{"compound": "Na2LiCa6N3Te3", "space_group": "C2/m", "method": "PET-OMAD-S+D3(BJ) (machine-learned potential)", "formation energy [eV per atom]": -1.18}
{"compound": "SrPd2Ga", "space_group": "C2/m, #12", "system": "Zn substitutional on Ga (site 2 of 2), 1 in 9", "method": "r²SCAN", "density of states within about 0.4 eV of the Fermi level [states/eV per atom]": 0.376}
{"compound": "W8Cr(100) surface", "space_group": "I4/mmm, #139", "system": "9.4 Å film", "method": "HISS", "remark": "doubtful: it includes the strain energy of another functional's geometry", "surface energy [J/m²]": 4.76}
{"compound": "NbV2C2(11-20) surface", "space_group": "R-3m, #166", "system": "6.0 Å film", "method": "GGA-PBEsol", "work function [eV]": 3.72}
{"compound": "Co2PtNi2Al5(110) surface", "space_group": "P4/mmm, #123", "system": "4.0 Å film", "method": "vdW-DF2", "work function [eV]": 4.98}
{"compound": "TiMo8(010) surface", "space_group": "C2/m, #12", "system": "8.8 Å film", "method": "N12", "remark": "doubtful: it includes the strain energy of another functional's geometry", "surface energy [J/m²]": 3.03}
{"compound": "Ba4HfZrO8", "space_group": "Cmmm, #65", "method": "HSE06", "density [g/cm³]": 6.744, "mean distance to the nearest neighbour [Å]": 2.242, "lattice constant a [Å]": 5.895, "lattice constant b [Å]": 13.42, "lattice constant c [Å]": 5.895, "mean distance from Zr to its 6 nearest neighbours [Å]": 2.099}
{"compound": "SrPtZn(010) surface", "space_group": "Pnma, #62", "system": "8.9 Å film", "method": "GGA-PBEsol", "work function [eV]": 3.19}
{"compound": "Fe6NiPt", "space_group": "P4/mmm", "method": "GGA-PBEsol", "volume [Å³ per atom]": 11.8}
{"compound": "Sc8C3Se3O", "space_group": "R-3m", "method": "HSE06", "density of states within about 0.4 eV of the Fermi level [states/eV per atom]": 0.290}
{"compound": "Nb2W2S5Te3", "space_group": "Pm, #6", "system": "vanadium substitutional on Nb (4-fold site), 1 in 4", "method": "r2SCAN+D3(BJ)", "substitution energy [eV]": 0.34}
{"compound": "Sr2PdIn2", "space_group": "C2/m, #12", "method": "GGA-PBEsol", "density of states within about 0.2 eV of the Fermi level [states/eV per atom]": 0.623}
{"compound": "V5S8", "space_group": "C2/m", "system": "Fe substituting for V (site 1 of 3), 1 in 10", "method": "GGA-PBEsol", "lattice constant a [Å]": 11.11, "lattice constant b [Å]": 6.499, "lattice constant c [Å]": 7.657, "mean distance from the doped site to its 6 nearest neighbours [Å]": 2.280, "change in volume per atom [%]": -2.826}
{"compound": "La5GaSe4", "space_group": "I4/m", "system": "N substituting for Se, 1 in 12", "method": "rev-vdW-DF2", "density of states within about 0.4 eV of the Fermi level [states/eV per atom]": 0.409}
{"compound": "MnPd14Ag", "space_group": "P4/mmm", "system": "neutral Pd vacancy (site 2 of 5), 32-atom cell", "method": "r²SCAN", "mean outward shift of the defect site's first shell of neighbours [Å]": -0.037, "largest shift of a host atom [Å]": 0.047}
{"compound": "TiMo5Al2", "space_group": "P-4m2, #115", "method": "MACE-MPA-0 (machine-learned potential)", "shear modulus (Hill average) [GPa]": 104.6, "Young's modulus (Hill average) [GPa]": 272.5, "elastic constant C11 [GPa]": 451.2, "elastic constant C12 [GPa]": 121.5, "elastic constant C13 [GPa]": 136.2, "elastic constant C33 [GPa]": 388.8}